Calculated properties

Within DFT (r2SCAN), ordered In$_{0.1}$Ga$_{0.1}$Al$_{0.8}$As$_{0.8}$Sb$_{0.2}$ (space group C2, no. 5) is found to have a formation energy referenced to the Imm2 phases of GaAl$_4$As$_4$Sb and InAl$_4$As$_4$Sb of 0.905 meV atom⁻¹.